Calculated properties

Crystal  Symmetry  System  Functional  Remark  Result
A-lanthana  -  Zn dopant on a La site (ZnLa), charge 0, spin 1/2, about Cs symmetry, nucleus: La with 7 O at 2.32 to 2.84 Å, 5.28 Å from the atom with the most spin, mean of 2 alike  PBEsol on HSE06 geometries  a lower, rearranged state exists  N↑ − N↓ in the atom's Voronoi cell 0.001 electrons
zinc blende indium(III) phosphide  -  N dopant on a P site paired with a vacancy on the P sublattice (NP–VP), charge 0, spin 1/2, about C1 symmetry, nucleus: P with 4 In at 2.54 to 2.64 Å, 2.64 Å from the atom with the most spin, mean of 2 alike  PBEsol on HSE06 geometries  this charge is never the stable one  N↑ − N↓ in the atom's Voronoi cell 0.064 electrons
4H-silicon carbide  -  Al dopant on a Si site paired with an Al dopant on a Si site (AlSi–AlSi), 4H polytype, charge -1, spin 1/2, on the hexagonal site of Si and the hexagonal site of Si, about Cs symmetry, nucleus: Si with 4 C at 1.87 to 1.90 Å, 4.77 Å from the atom with the most spin, mean of 2 alike  r²SCAN on HSE06 geometries  -  N↑ − N↓ in the atom's Voronoi cell 0.008 electrons
m-hafnia  -  S dopant on an O site paired with a Ti dopant on a Hf site (SO–TiHf), charge +1, spin 1/2, on the O site with 3 Hf at a mean 2.08 Å, about C1 symmetry, nucleus: Ti with 6 O at 1.87 to 2.45 Å and 1 S at 2.32 Å, part of the defect, 2.32 Å from the atom with the most spin  hybrid DFT (HSE06)  this charge is never the stable one  N↑ − N↓ in the atom's Voronoi cell 0.011 electrons; integrated d spin density inside the atomic PAW sphere 0.011 electrons
rutile stannic oxide  P4$_{2}$/mnm  In dopant on a Sn site paired with a Sb dopant on a Sn site (InSn–SbSn), charge +1, spin 1/2, about Cs symmetry, nucleus: Sn with 6 O at 2.07 to 2.08 Å, 3.7 Å from the atom with the most spin  PBEsol on HSE06 geometries  -  N↑ − N↓ in the atom's Voronoi cell -0.001 electrons
ZrSiO4  I41/amd  F on O's site next to a vacancy of O, charge -2, spin 1/2, about Cs symmetry, nucleus: Si with 4 O at 1.63 to 1.67 Å, 2.8 Å from the atom with the most spin  hybrid DFT (HSE06)  -  N↑ − N↓ in the atom's Voronoi cell -0.009 electrons; p-projected spin magnetization within the atom's PAW sphere -0.002 electrons; integrated d spin density inside the atomic PAW sphere -0.001 electrons
diamond cubic silicon  Fd$\bar{3}$m  substitutional Ga paired with substitutional Se (GaSi–SeSi), charge 0, spin 1/2, about C3v symmetry, nucleus: Ga with 3 Si at 2.38 Å and 1 Se at 2.63 Å, part of the defect, 4.11 Å from the atom with the most spin  DD-PBE0 on HSE06 geometries  probably depends on the cell's size  N↑ − N↓ in the atom's Voronoi cell 0.026 electrons
ordered Hf$_{0.5}$Zr$_{0.5}$O$_{2}$  Pc  N dopant on an O site paired with a N dopant on an O site (NO–NO), polar orthorhombic phase, Hf and Zr in alternate (001) planes, charge -1, spin 1/2, on the O site with 2 Hf and 1 Zr at a mean 2.11 Å and the O site with 2 Hf and 2 Zr at a mean 2.19 Å, about C1 symmetry, nucleus: Hf with 6 O at 2.04 to 2.25 Å and 1 N at 2.17 Å, 2.17 Å from the atom with the most spin  DD-PBE0 on HSE06 geometries  this charge is never the stable one  N↑ − N↓ in the atom's Voronoi cell -0.004 electrons
zinc-blende GaP  F-43m  P on Ga's site, charge +1, spin 1/2, about C3v symmetry, nucleus: P with 4 P at 2.25 to 2.57 Å, part of the defect, 2.57 Å from the atom with the most spin  hybrid DFT (HSE06)  -  N↑ − N↓ in the atom's Voronoi cell 0.173 electrons; N$_{s}$↑ − N$_{s}$↓ in the atom's PAW sphere 0.101 electrons; p-projected spin magnetization within the atom's PAW sphere 0.048 electrons; integrated d spin density inside the atomic PAW sphere 0.003 electrons
w-aluminum nitride  -  Ge dopant on an Al site paired with a vacancy on the N sublattice (GeAl–VN), charge -3, spin 1/2, about Cs symmetry, nucleus: Al with 4 N at 1.83 to 2.02 Å, 2.77 Å from the atom with the most spin  DD-PBE0 on HSE06 geometries  -  N↑ − N↓ in the atom's Voronoi cell -0.001 electrons
monoclinic zirconium dioxide  P2$_{1}$/c  Si dopant on a Zr site paired with H at an interstitial site (Si$_\text{Zr}$–H$_\text{i}$), charge 0, spin 1/2, about C1 symmetry, nucleus: Si with 3 O at 1.63 to 1.66 Å and 1 Zr at 2.87 Å, part of the defect and with the most spin  PBEsol on HSE06 geometries  this charge is never the stable one  N↑ − N↓ in the atom's Voronoi cell 0.361 electrons
tetragonal SrTiO3  I4/mcm  Cr on Ti's site, charge 0, spin 1, about C1 symmetry, nucleus: O with 1 Cr at 1.81 Å, 1 Ti at 2.12 Å and 2 Sr at 2.63 to 2.67 Å, 1.81 Å from the atom with the most spin  r²SCAN on HSE06 geometries  some of the distortion may be the host's own  N↑ − N↓ in the atom's Voronoi cell -0.005 electrons
cubic yttria  Ia$\bar{3}$  Ge dopant on an Y site paired with a vacancy on the Y sublattice (GeY–VY), charge -1, spin 1/2, on the Y site with 6 O at a mean 2.28 Å and the Y site with 6 O at a mean 2.28 Å, about C1 symmetry, nucleus: Y with 6 O at 2.20 to 2.50 Å, 2.22 Å from the atom with the most spin  DD-PBE0 on HSE06 geometries  this charge is never the stable one  N↑ − N↓ in the atom's Voronoi cell -0.007 electrons
hafnon (hafnium orthosilicate)  -  vanadium dopant on a Hf site, charge 0, spin 1/2, about D2d symmetry, nucleus: Si with 4 O at 1.63 Å, 3.55 Å from the atom with the most spin, mean of 4 alike  r²SCAN on HSE06 geometries  -  N↑ − N↓ in the atom's Voronoi cell 0.001 electrons
alpha-Al2O3  R-3c  interstitial Ni, charge +1, spin 1/2, about Ci symmetry, nucleus: Al with 6 O at 1.84 to 1.99 Å, 3.68 Å from the atom with the most spin, mean of 2 alike  r²SCAN on HSE06 geometries  -  N↑ − N↓ in the atom's Voronoi cell 0.002 electrons
periclase (magnesia)  -  F dopant on an O site paired with a Ti dopant on a Mg site (FO–TiMg), charge 0, spin 3/2, about Cs symmetry, nucleus: Ti with 5 O at 2.22 to 2.23 Å and 1 F at 2.28 Å, part of the defect and with the most spin  r²SCAN on HSE06 geometries  -  N↑ − N↓ in the atom's Voronoi cell 2.139 electrons
zinc blende Si$_{0.5}$Ge$_{0.5}$  -  Nb dopant on a Si site (NbSi), an ordered alloy, charge 0, spin 1/2, about D2d symmetry, nucleus: Si with 4 Ge at 2.39 to 2.40 Å, 7.85 Å from the atom with the most spin, mean of 8 alike  r²SCAN on HSE06 geometries  -  N↑ − N↓ in the atom's Voronoi cell 0.001 electrons
diamond-cubic Ge  Fd-3m  Co on Ge's site, at the measured lattice, charge -2, spin 3/2, about Td symmetry, nucleus: Ge with 4 Ge at 2.45 to 2.46 Å, 8.01 Å from the atom with the most spin, mean of 12 alike  r²SCAN on HSE06 geometries  -  N↑ − N↓ in the atom's Voronoi cell 0.008 electrons
β-silicon nitride  P6$_{3}$/m  P dopant on a Si site paired with a Ti dopant on a Si site (PSi–TiSi), charge -2, spin 1/2, about C1 symmetry, nucleus: Ti with 4 N at 1.93 to 1.99 Å, part of the defect and with the most spin  DD-PBE0 on HSE06 geometries  -  N↑ − N↓ in the atom's Voronoi cell 0.843 electrons
cubic diamond (carbon)  -  substitutional W (WC), charge +1, spin 1/2, about D2d symmetry, nucleus: C with 3 C at 1.50 to 1.52 Å and 1 W at 1.86 Å, 1.86 Å from the atom with the most spin, mean of 4 alike  r²SCAN on HSE06 geometries  -  N↑ − N↓ in the atom's Voronoi cell 0.021 electrons
rutile (titania)  -  Mn dopant on a Ti site (MnTi), charge +1, spin 2, about C1 symmetry, nucleus: Ti with 6 O at 1.91 to 2.07 Å, 2.92 Å from the atom with the most spin, mean of 2 alike  r²SCAN on HSE06 geometries  a lower, rearranged state exists  N↑ − N↓ in the atom's Voronoi cell 0.001 electrons